Compound & Space group & Theory & Piezoelectric d coefficient for hydrostatic loading [pC/N] & Minimum principal strain per unit electric field along the polar axis [pC/N] & Largest shear component of the piezoelectric tensor d$_{ij}$ [pC/N] & max. thickness-shear k² [%] \\
\hline
CuYTe$_{2}$ & P3m1 & r²SCAN & 2.8 & -0.1 & 8.2 & 1.0 \\